| Crystal | System | Method | Remark | Negative-ion vertical detachment energy [eV] |
|---|---|---|---|---|
| gaseous Se(OH)(OiPr) | name: hydroxo(isopropoxo)selenium | ωB97M-V//ωB97X-D3(BJ) | not checked against measurements; spin-contaminated | 2.81 |